crystal & symmetry & functional & remark & result \\
\hline
C$_{6}$H$_{10}$N$_{8}$S$_{2}$ & C2/c & r²SCAN+rVV10 & - & stiffness matrix element C$_{11}$ 23.3 GPa; stiffness matrix element C$_{12}$ 10.6 GPa; stiffness matrix element C$_{13}$ 16.3 GPa; stiffness matrix element C$_{22}$ 38.4 GPa; stiffness matrix element C$_{23}$ 8.5 GPa; stiffness matrix element C$_{33}$ 17.4 GPa \\
Pd$_{2}$As$_{2}$O$_{7}$ & C2/m & r2SCAN meta-GGA & - & stiffness matrix element C$_{44}$ 58.8 GPa; stiffness matrix element C$_{55}$ 48.8 GPa; stiffness matrix element C$_{66}$ 31.7 GPa; stiffness matrix element C$_{15}$ 30.9 GPa; stiffness matrix element C$_{25}$ 42.3 GPa; stiffness matrix element C$_{35}$ 47.5 GPa \\
Cu$_{2}$Y$_{3}$Si$_{4}$ & C2/m & r2SCAN meta-GGA & - & stiffness matrix element C$_{46}$ -7.2 GPa \\
In$_{6}$Dy$_{11}$Si$_{4}$ & I4/mmm & r2SCAN meta-GGA & - & stiffness matrix element C$_{11}$ 137 GPa; stiffness matrix element C$_{12}$ 47.4 GPa; stiffness matrix element C$_{13}$ 38.3 GPa; stiffness matrix element C$_{33}$ 125 GPa; stiffness matrix element C$_{44}$ 40.3 GPa; stiffness matrix element C$_{66}$ 53.1 GPa \\
orthorhombic potassium magnesium trichloride & - & r2SCAN meta-GGA & - & stiffness matrix element C$_{44}$ 20.1 GPa; stiffness matrix element C$_{55}$ 16.7 GPa; stiffness matrix element C$_{66}$ 22.0 GPa \\
C$_{4}$H$_{6}$CuN$_{8}$ & P2$_{1}$/c & r²SCAN+rVV10 & - & stiffness matrix element C$_{46}$ -2.1 GPa \\
SnYLa$_{2}$ & P4/mmm & r2SCAN meta-GGA & - & stiffness matrix element C$_{11}$ 75.8 GPa; stiffness matrix element C$_{12}$ 23.5 GPa; stiffness matrix element C$_{13}$ 36.0 GPa; stiffness matrix element C$_{33}$ 78.6 GPa; stiffness matrix element C$_{44}$ 39.4 GPa; stiffness matrix element C$_{66}$ 24.6 GPa \\
PdSr$_{2}$Ba$_{4}$ & C2/m & r2SCAN meta-GGA & - & stiffness matrix element C$_{44}$ 7.4 GPa; stiffness matrix element C$_{55}$ 8.1 GPa; stiffness matrix element C$_{66}$ 3.6 GPa; stiffness matrix element C$_{15}$ 0.1 GPa; stiffness matrix element C$_{25}$ 0.4 GPa; stiffness matrix element C$_{35}$ 2.0 GPa \\
Ru$_{2}$Mg$_{3}$La$_{2}$ & C2/m & r2SCAN meta-GGA & elastically unstable & stiffness matrix element C$_{44}$ 0.8 GPa; stiffness matrix element C$_{55}$ 18.0 GPa; stiffness matrix element C$_{66}$ 20.0 GPa; stiffness matrix element C$_{15}$ -3.1 GPa; stiffness matrix element C$_{25}$ -3.1 GPa; stiffness matrix element C$_{35}$ -6.0 GPa \\
TbCu2Ge2 & I4/mmm & r2SCAN meta-GGA & - & stiffness matrix element C$_{11}$ 195 GPa; stiffness matrix element C$_{12}$ 58.2 GPa; stiffness matrix element C$_{13}$ 79.8 GPa; stiffness matrix element C$_{33}$ 186 GPa; stiffness matrix element C$_{44}$ 69.3 GPa; stiffness matrix element C$_{66}$ 53.1 GPa \\
ZnZr$_{3}$C & Cmcm & r2SCAN meta-GGA & - & stiffness matrix element C$_{44}$ 81.4 GPa; stiffness matrix element C$_{55}$ 78.3 GPa; stiffness matrix element C$_{66}$ 76.5 GPa \\
GaNiCoMn & F$\bar{4}$3m & r2SCAN meta-GGA & - & stiffness matrix element C$_{11}$ 252 GPa; stiffness matrix element C$_{12}$ 144 GPa; stiffness matrix element C$_{44}$ 140 GPa \\
K2As2P & Fmmm & r²SCAN+rVV10 & - & stiffness matrix element C$_{44}$ 11.8 GPa; stiffness matrix element C$_{55}$ 5.8 GPa; stiffness matrix element C$_{66}$ 14.1 GPa \\
Zr$_{2}$SbS & R3m & r2SCAN meta-GGA & - & stiffness matrix element C$_{11}$ 183 GPa; stiffness matrix element C$_{12}$ 64.2 GPa; stiffness matrix element C$_{13}$ 95.9 GPa; stiffness matrix element C$_{33}$ 205 GPa; stiffness matrix element C$_{44}$ 84.1 GPa; stiffness matrix element C$_{14}$ -16.3 GPa \\
MnBaSe$_{2}$ & P2$_{1}$/c & r²SCAN+rVV10 & - & stiffness matrix element C$_{46}$ -1.5 GPa \\
Rh$_{9}$MnNb$_{2}$ & P4/mmm & r2SCAN meta-GGA & - & stiffness matrix element C$_{11}$ 386 GPa; stiffness matrix element C$_{12}$ 181 GPa; stiffness matrix element C$_{13}$ 182 GPa; stiffness matrix element C$_{33}$ 384 GPa; stiffness matrix element C$_{44}$ 174 GPa; stiffness matrix element C$_{66}$ 183 GPa \\
CdBaSbH & P4/nmm & r²SCAN+rVV10 & - & stiffness matrix element C$_{11}$ 91.6 GPa; stiffness matrix element C$_{12}$ 17.9 GPa; stiffness matrix element C$_{13}$ 26.6 GPa; stiffness matrix element C$_{33}$ 35.3 GPa; stiffness matrix element C$_{44}$ 26.2 GPa; stiffness matrix element C$_{66}$ 19.8 GPa \\
BaZnGa2Ge & Imm2 & r2SCAN meta-GGA & - & stiffness matrix element C$_{44}$ 41.4 GPa; stiffness matrix element C$_{55}$ 44.3 GPa; stiffness matrix element C$_{66}$ 40.1 GPa \\
V4GaC2P & P-6m2 & r2SCAN meta-GGA & - & stiffness matrix element C$_{11}$ 361 GPa; stiffness matrix element C$_{12}$ 93.9 GPa; stiffness matrix element C$_{13}$ 148 GPa; stiffness matrix element C$_{33}$ 347 GPa; stiffness matrix element C$_{44}$ 178 GPa \\
hafnium titanate & P$\bar{1}$ & r2SCAN meta-GGA & - & stiffness matrix element C$_{45}$ -17.6 GPa; stiffness matrix element C$_{46}$ 28.4 GPa; stiffness matrix element C$_{56}$ 6.9 GPa \\
V$_{6}$GeSi & Pm$\bar{3}$ & r2SCAN meta-GGA & - & stiffness matrix element C$_{11}$ 338 GPa; stiffness matrix element C$_{12}$ 133 GPa; stiffness matrix element C$_{44}$ 74.1 GPa \\
Ga$_{5}$PtCa & P4/mmm & r2SCAN meta-GGA & - & stiffness matrix element C$_{11}$ 154 GPa; stiffness matrix element C$_{12}$ 23.6 GPa; stiffness matrix element C$_{13}$ 49.2 GPa; stiffness matrix element C$_{33}$ 133 GPa; stiffness matrix element C$_{44}$ 36.1 GPa; stiffness matrix element C$_{66}$ 27.5 GPa \\
Sn$_{3}$Ca$_{5}$Sr$_{2}$N$_{2}$ & Cmmm & r2SCAN meta-GGA & - & stiffness matrix element C$_{11}$ 105 GPa; stiffness matrix element C$_{12}$ 24.2 GPa; stiffness matrix element C$_{13}$ 26.0 GPa; stiffness matrix element C$_{22}$ 70.9 GPa; stiffness matrix element C$_{23}$ 25.0 GPa; stiffness matrix element C$_{33}$ 98.7 GPa \\
CrV$_{2}$P$_{3}$O$_{12}$ & C2/c & r²SCAN+U & - & stiffness matrix element C$_{11}$ 225 GPa; stiffness matrix element C$_{12}$ 117 GPa; stiffness matrix element C$_{13}$ 107 GPa; stiffness matrix element C$_{22}$ 244 GPa; stiffness matrix element C$_{23}$ 139 GPa; stiffness matrix element C$_{33}$ 263 GPa \\
Cu$_{8}$SiS$_{6}$ & Pmn2$_{1}$ & r2SCAN meta-GGA & - & stiffness matrix element C$_{11}$ 115 GPa; stiffness matrix element C$_{12}$ 52.9 GPa; stiffness matrix element C$_{13}$ 72.6 GPa; stiffness matrix element C$_{22}$ 116 GPa; stiffness matrix element C$_{23}$ 60.8 GPa; stiffness matrix element C$_{33}$ 117 GPa \\
Bi$_{4}$SnLa$_{5}$ & I4/m & r²SCAN+rVV10 & - & stiffness matrix element C$_{16}$ 19.6 GPa \\
BaCuScSeS2 & Cmcm & r2SCAN meta-GGA & - & stiffness matrix element C$_{44}$ 1.2 GPa; stiffness matrix element C$_{55}$ 34.8 GPa; stiffness matrix element C$_{66}$ 46.9 GPa \\
Al$_{4}$NiBa & Cmcm & r2SCAN meta-GGA & - & stiffness matrix element C$_{44}$ 52.1 GPa; stiffness matrix element C$_{55}$ 64.5 GPa; stiffness matrix element C$_{66}$ 50.4 GPa \\
BaCaMg2Ga2 & P-3m1 & r2SCAN meta-GGA & - & stiffness matrix element C$_{11}$ 82.6 GPa; stiffness matrix element C$_{12}$ 21.9 GPa; stiffness matrix element C$_{13}$ 11.8 GPa; stiffness matrix element C$_{33}$ 59.9 GPa; stiffness matrix element C$_{44}$ 17.7 GPa; stiffness matrix element C$_{14}$ -0.1 GPa \\
Sn$_{3}$Bi$_{2}$Te$_{2}$S$_{4}$ & R$\bar{3}$m & r²SCAN+rVV10 & - & stiffness matrix element C$_{11}$ 87.6 GPa; stiffness matrix element C$_{12}$ 23.8 GPa; stiffness matrix element C$_{13}$ 25.0 GPa; stiffness matrix element C$_{33}$ 47.3 GPa; stiffness matrix element C$_{44}$ 21.9 GPa; stiffness matrix element C$_{14}$ -10.1 GPa \\
Cu5Al & Cmmm & r2SCAN meta-GGA & - & stiffness matrix element C$_{44}$ 101 GPa; stiffness matrix element C$_{55}$ 93.1 GPa; stiffness matrix element C$_{66}$ 95.0 GPa \\
CaGeO3 & P-1 & r2SCAN meta-GGA & - & stiffness matrix element C$_{11}$ 134 GPa; stiffness matrix element C$_{12}$ 41.7 GPa; stiffness matrix element C$_{13}$ 49.2 GPa; stiffness matrix element C$_{22}$ 115 GPa; stiffness matrix element C$_{23}$ 43.2 GPa; stiffness matrix element C$_{33}$ 175 GPa \\